| compound | symmetry | case | method | remark | result |
|---|---|---|---|---|---|
| BaZnSn | P63/mmc | Ga_Zn, 1 out of 8 | r2SCAN | - | energy of substitution -0.06 eV |
| Ca3Ir2B(100) slab | C2/c | 13.4-Å-thick slab | PBEsol | - | work function φ 3.09 eV |
| Au12CuIn3 | P4/mmm | Pb substituting for In (site 1 of 2), 1 in 6 | r²SCAN+SOC | - | DOS within ~0.4 eV of EF 0.323 states/eV per atom |
| GeSiO4 | I-4 | Al_Ge, 1 out of 5 | DD-RSH-CAM | doubtful: the k-mesh, or the interpolation on it, may be too coarse | computed width of the largest electronic gap close to EF 6.722 eV; computed E_LUMO − E_HOMO 0.000 eV |